Calculated properties

ordered Hf0.5Zr0.5O2 [Pc, #7], Sc-F pair (ScHf–FO), polar orthorhombic phase, Hf and Zr in alternate (001) planes, charge +1, spin 1/2, on the O site with 2 Hf and 1 Zr at a mean 2.11 Å, about C1 symmetry, nucleus: O with 1 Hf at 2.02 Å, 1 Zr at 2.13 Å and 1 Sc at 2.14 Å, 2.78 Å from the atom with the most spin
functional: DFT-HSE06
remark: a lower, rearranged state exists
net p spin on the atom (in its PAW sphere): 0.020 electrons

rutile germanium dioxide, Y-for-Ge substitution (YGe), charge +1, spin 1, about C2v symmetry, nucleus: O with 3 Ge at 1.88 to 1.92 Å, 2.59 Å from the atom with the most spin, mean of 4 alike
functional: DFT-HSE06
net p spin on the atom (in its PAW sphere): 0.036 electrons

gallium nitride, Mn-Li pair (MnGa–LiGa), charge +1, spin 1/2, about Cs symmetry, nucleus: Li with 3 N at 1.93 to 2.11 Å, part of the defect, 3.01 Å from the atom with the most spin
functional: DFT-HSE06
remark: the ground state is unsure; may not be the lowest state of this charge; may be spin-contaminated
net p spin on the atom (in its PAW sphere): -0.001 electrons

baddeleyite-type hafnium oxide, Ir-for-Hf substitution (IrHf), charge +2, spin 3/2, about C1 symmetry, nucleus: O with 1 Ir at 1.88 Å and 2 Hf at 2.29 to 2.33 Å, 1.88 Å from the atom with the most spin
functional: DFT-HSE06
remark: the ground state is unsure
net p spin on the atom (in its PAW sphere): 0.289 electrons

alpha-quartz SiO2 [P3221], Ga on Si's site next to P on Si's site, charge +1, spin 1/2, about C1 symmetry, nucleus: O with 2 Si at 1.60 to 1.64 Å, 2.51 Å from the atom with the most spin
functional: DFT-HSE06
remark: HSE06, which gave the structure, may spread the hole too far
net p spin on the atom (in its PAW sphere): 0.072 electrons

θ-alumina [C2/m, #12], vacancy-Hf pair (VAl–HfAl), charge 0, spin 1, on the Al site with 4 O at a mean 1.77 Å and the Al site with 4 O at a mean 1.77 Å, about Cs symmetry, nucleus: O with 2 Al at 1.79 to 1.89 Å, with the most spin, mean of 2 alike
functional: DFT-HSE06
remark: the ground state is unsure
net p spin on the atom (in its PAW sphere): 0.677 electrons

monoclinic gallium oxide, Fe-C pair (FeGa–CO), charge +1, spin 2, on the Ga site with 6 O at a mean 2.00 Å and the O site with 3 Ga at a mean 1.87 Å, about Cs symmetry, nucleus: O with 3 Ga at 1.87 to 2.09 Å and 1 Fe at 2.01 Å, 2.01 Å from the atom with the most spin
functional: DFT-HSE06
remark: may be spin-contaminated
net p spin on the atom (in its PAW sphere): 0.072 electrons

wurtzite AlN [P63mc], K on Al's site, charge +1, spin 3/2, about C3v symmetry, nucleus: N with 4 Al at 1.90 to 1.97 Å and 1 K at 2.92 Å, 3.19 Å from the atom with the most spin
functional: DFT-HSE06
remark: a state with opposed spins is lower; the ground state is unsure
net p spin on the atom (in its PAW sphere): 0.016 electrons